We ran hybrid DFT (HSE06) on chromium incorporated on the niobium sublattice (Cr_Nb) in Co₂Nb [Fd3̄m, no. 227] (1 in 8) (remark: doubtful) and found that its net spin moment of the cell is 40.52 μB. When ZnRhFeTa [F4̄3m, no. 216] is calculated with DFT (PBEsol), the density of states within about 0.2 eV of the Fermi level is 0.185 states/eV per atom, the mean Fermi velocity is 3.052 10⁵ m/s, the shear modulus (Hill average) is 103.2 GPa, the Young's modulus (Hill average) is 270.9 GPa, the elastic constant C11 is 343.0 GPa and the elastic constant C12 is 188.8 GPa. When lead incorporated on the cadmium sublattice (Pb_Cd) in ordered Cd₀.₅Hg₀.₅Te [I4̄2d, no. 122] (1 in 8) is calculated with DFT (PBEsol) (remark: doubtful), the substitution energy is 0.75 eV. We ran DFT (r2SCAN) on Al₂Rh [I4/mmm, no. 139] and found that its volume is 13.9 Å³/atom. When a (001) film of ScTiIr (about 8 Å thick (on the ordered crystal's own axes)) is calculated with EV93, the work function is 2.85 eV. When a (11-20) film of AgZnGa (about 9 Å thick, with Au for the outermost Ag) is calculated with DFT (PBEsol), the work function is 4.57 eV. We ran rMS-RPBEl on the (010) surface of SrAg2InGa [Imm2] (8.9 Å film) and found that its work function is 3.27 eV. We ran hybrid DFT (HSE06) on SnInBaH [P3m1, no. 156] and found that its theoretical widest gap near the Fermi level is 0.849 eV and its theoretical gap between filled and empty levels is 0.849 eV. When L12 Ni₃Cr is calculated with vdW-DF-cx, the magnetic moment is 0.55 μB/atom. We ran EAM (force field) on the (110) facet of Cu₂Au₃ [I4/mmm, no. 139] (4.0 Å film) and found that its surface energy is 1.49 J/m2. In the lab, Cu0.4Au0.6 (alloy) shows a mean surface energy of 0.91 J/m² (1123 K). When ZnCd₃S₃Se [Cm, no. 8] is calculated with optB88-vdW, the electron effective mass is 0.11 m_e. When the (001) facet of Ag₅Pt₇ [C2/m, no. 12] (6.9 Å film) is calculated with hybrid DFT (HSE06) (remark: doubtful: it includes the strain energy of another functional's geometry), the surface energy is 1.33 J/m2. We ran TASK on the (100) facet of MgRb₂Cl₂Br₂ [I4/mmm, no. 139] (10.0 Å film) and found that its ionization potential is 6.05 eV. We ran DFT-LDA on ZnPt₄Ir₂La₂ [C2/m, no. 12] (remark: doubtful: it includes the strain energy of another functional's geometry) and found that its energy of mixing from La2Pt6Zn and La2Ir6Zn in the P-3m1 structure is 52.64 meV/atom. When a sheet of PdTiZr₂Te₈ [Pm, no. 6] (2 layers) is calculated with r2SCAN+rVV10, the density of states within about 0.2 eV of the Fermi level is 0.291 states/eV per atom. When the (100) facet of CaCs₂I₄ [I4/mmm, no. 139] (9.1 Å film) is calculated with hybrid DFT (HSE06), the surface energy is 0.11 J/m2. When a sheet of CrAgO₃F [C2/m, no. 12] (2 layers) is calculated with rVV10, the electron effective mass is 2.95 m_e. We ran HSE12s on the (010) surface of Sc4ZrN5 [Immm] (4.5 Å film) and found that its density of states within about 0.2 eV of the Fermi level is 0.320 states/eV per atom. When cobalt incorporated on the ruthenium sublattice (Co_Ru) in RuLa₂LiO₆ [C2/m, no. 12] (1 in 4) is calculated with DFT (PBEsol) (remark: not the ground state; doubtful: the moment doesn't fit the electron count, so bands are partly filled on this k-mesh), the net spin moment of the cell is 8.866 μB and the largest spin moment on one atom is 1.374 μB. We ran DFT-LDA on a neutral carbon monovacancy (V_C) (site 1 of 8) in TiSi₇C₈ [Cm, no. 8] (32-atom cell, from the pure elements) (remark: doubtful: it includes the strain energy of another functional's geometry) and found that its formation energy is 3.85 eV. We ran DFT (r2SCAN) on the (100) surface of Hf3CoGa3 [C2/m] (9.3 Å film) and found that its mean distance to the nearest neighbour is 2.565 Å, its distance between the film's outermost nuclei is 8.675 Å and its shortest distance between two atoms is 2.351 Å. We ran DFT (r2SCAN) on Al substituting for Ge in Mg3IrGa3Ge2 [P31m] (1 in 6) and found that its lattice constant a is 6.872 Å, its lattice constant c is 3.869 Å, its mean distance from the doped site to its 9 nearest neighbours is 2.832 Å and its change in volume per atom is 0.698 %. When Co₂LaAs₂ [I4/mmm, no. 139] is calculated with WC (remark: doubtful: it includes the strain energy of another functional's geometry), the formation energy is -0.73 eV/atom. When Y substituting for Zr in ZrIr2In [P4/mmm] (1 in 8) is calculated with DFT (r2SCAN), the lattice constant a is 4.343 Å, the lattice constant c is 3.659 Å, the mean distance from the doped site to its 12 nearest neighbours is 2.965 Å and the change in volume per atom is 0.699 %.